Computed values

* tetragonal CsNaMgSe2 (space group I-4m2, No. 119): DFT (PBEsol) calculated energy gap 2.11 eV
* monoclinic W7Ru (space group C2/m, No. 12): SevenNet-0 (machine-learned potential) mean atomic volume 16.0 Å^3/atom
* rhombohedral KZn2BO3Br2 (space group R32, No. 155): PBEsol+U conduction-band effective mass 0.43 m0
* monoclinic Ba2LaTaO6 (space group C2/m, No. 12), -1% biaxial strain in the (001) plane: r2SCAN meta-GGA (remark: without LO-TO splitting) highest optical phonon frequency at Γ 790 cm-1
* Mg4GeSe5 (space group I4/m): PET-OMAD-S (machine-learned potential) (remark: without LO-TO splitting) highest optical phonon frequency at Γ 228 cm-1
* monoclinic PbSi3C6 (space group Cm, No. 8), at 10 GPa: PET-OMat-S (machine-learned potential) lowest zone-centre optic mode frequency (negative when imaginary) 96.52 cm-1
* tetragonal TiPtRu2 (space group P4/mmm, No. 123): SOGGA bulk resistivity × MFP, directional mean 5.889 10⁻¹⁶ Ω m², ρ0λ within the basal plane 5.683 10⁻¹⁶ Ω m², (ρλ)_c 6.349 10⁻¹⁶ Ω m², polycrystalline Poisson's ratio ν (Hill average) 0.276, polycrystalline P-wave velocity 6.062 km/s, transverse elastic wave velocity in the polycrystal 3.373 km/s
* rhombohedral BaSrPtGa (space group R3m, No. 160), at 2 GPa: PET-MAD-S 1.6 (machine-learned potential) mean atomic volume 33.3 Å^3/atom